First-principles data

| crystal | symmetry | system | method | remark | result |
|---|---|---|---|---|---|
| orthorhombic Y$_{2}$Ni$_{2}$In | Cmmm | geometry optimized at the r²SCAN level, axis convention c < a < b | r²SCAN | - | ρ₀λ product along a (constant mean free path approximation) 10.2 ×10⁻¹⁶ Ω m²; b-axis ρ₀λ figure of merit in the constant-mean-free-path approximation 32.4 ×10⁻¹⁶ Ω m²; (ρ₀λ)_c, constant mean free path 12.6 ×10⁻¹⁶ Ω m²; resistivity times electron mean free path (same λ for all states, from the directional mean of the conductivity) 14.4 ×10⁻¹⁶ Ω m² |
| trigonal Ta$_{2}$N | P$\bar{3}$1m | vacancy-mediated migration of tin, substitutional on the Ta site, paired with V_Ta | optB86b-vdW on r²SCAN geometries | not checked against measurements; the host rearranges differently round the pair and the lone vacancy | vacancy–solute binding energy, positive for attraction 0.79 eV |
| rutile NbO$_{2}$ | - | cell and coordinates from the r²SCAN meta-GGA | LAK | the lattice has imaginary phonons at 295 K in one or more functionals | G/A (ballistic) across (001) 0.900 ×10¹⁵ S/m²; G/A (ballistic) across (100) 0.418 ×10¹⁵ S/m²; G/A (ballistic) across (110) 0.405 ×10¹⁵ S/m²; G/A (ballistic) across (101) 0.832 ×10¹⁵ S/m²; G/A (ballistic) across (111) 0.783 ×10¹⁵ S/m² |
| bilayer of WSSe (S-W-Se from the bottom) on MoSSe (Se-Mo-S from the bottom) in AbA CbC stacking | - | site order bottom to top, uppercase = anion, coherently strained layers | LDA | not checked against measurements | stacking energy relative to AbA BaB 17.78 meV per unit cell; perpendicular distance between facing atomic planes of neighbouring layers 2.923 Å; electrostatic potential difference (vacuum above minus vacuum below) 27.7 mV; ω$_{shear}$ (rigid layers) 16.6 cm-1; rigid-layer breathing mode frequency 26.8 cm-1 |
| bixbyite In$_{2}$O$_{3}$ | - | fluorine interstitial (F$_\text{i}$), net charge -1 e | r²SCAN | such values missed their lab check, which had only other elements | initial-state In 3d core-level binding-energy shift relative to the perfect crystal, averaged over 3 atoms 2.2 Å from the defect center -0.37 eV; initial-state chemical shift of the indium 3d binding energy for one atom 2.4 Å from the centre of the defect, referenced to the perfect lattice -0.20 eV; initial-state In 3d core-level binding-energy shift relative to the perfect crystal, averaged over 2 atoms 3.8 Å from the defect center -0.37 eV; initial-state In 3d core-level binding-energy shift relative to the perfect crystal, averaged over 2 atoms 4.2 Å from the defect center -0.43 eV |
| gas-phase dissociative electron attachment e⁻ + HfCp(NH2) → Hf(NH2) + Cp⁻ | - | - | ωB97M-V//ωB97X-D3(BJ) | not checked against measurements; spin-contaminated | 0 K thermochemical threshold energy 2.54 eV |
| 180° domain wall parallel to (11$\bar{2}$0) in Ga$_{0.750}$Sc$_{0.250}$N (wurtzite, P6_3mc) | - | armchair IDB, one random alloy configuration, 240 sites | HSE06 on r²SCAN+rVV10 geometries | not checked against measurements | domain wall energy 270 mJ/m²; average activation energy per unit wall area for moving a flat domain wall by one step 209 mJ/m² |
| amorphous In-Ga-Zn oxide (In:Ga:Zn = 4:2:3) | - | O atom (bonded to 3 In and 1 Ga; 3.76 Å from the defect) at an O vacancy holding one H (charge +1; as H on metal; the missing O was bonded to 2 In and 2 Zn; nearest metals Zn at 1.8 Å, Zn at 1.9 Å, In at 2.0 Å, In at 2.6 Å and In at 3.7 Å) | LAK on r²SCAN geometries | such values missed their lab check; a learned potential made the glass | ¹⁷O quadrupolar coupling constant C_Q 2.25 MHz |
| amorphous ternary oxide containing indium and zinc in a mole ratio of 1 to 3 | - | Zn atom (bonded to 4 O; 2.50 Å from the defect) at interstitial H (charge +1; as a hydroxyl; nearest metals Zn at 2.5 Å, In at 2.6 Å, Zn at 2.6 Å, Zn at 2.6 Å and Zn at 2.6 Å) | r²SCAN | such values missed their lab check; a learned potential made the glass | QCC C_Q for Zn-67 -22.6 MHz; EFG asymmetry parameter η 0.66 |
| bare Cu(111) | - | Cl atom (bonded to 3 Cu of the surface) of the adsorbed product of the step MoO2Cl2 → MoO2Cl* + Cl*, coverage 1.14 per nm² | RPBE ΔSCF on r²SCAN+rVV10 geometries | not checked against measurements; the product may have lower forms | Cl 2p3/2 XPS chemical shift referenced to Cl bonded to Mo in the free MoO$_{2}$Cl$_{2}$ molecule after addition of the adsorbate-free surface's work function -3.44 eV |
| adsorbate-free Ru(0001) surface | - | ordered monolayer of the thiol C11H24OS (R-SH → RS* + ½ H2, R = 11-hydroxyundecyl), packing density 3.97 molecules/nm², 1 per supercell | rev-vdW-DF2 | this kind of calculation missed its lab check; such changes were mostly too negative | coating-induced work function change -2.93 eV |
| aqueous ligand substitution [VO$_{2}$(OH)$_{2}$]⁻ + C$_{4}$H$_{6}$O$_{6}$ → [VO$_{2}$(C$_{4}$H$_{4}$O$_{6}$)(H$_{2}$O)]⁻ + H$_{2}$O | - | ligand, in any protonation state: L-tartrate | PBE0-D3(BJ)/SMD//B3LYP-D4 with 12 explicit outer waters | not checked against measurements, and ωB97M-V/SMD's mean absolute error on binding constants is 1.8 log units | log K at 25 °C 3.3 |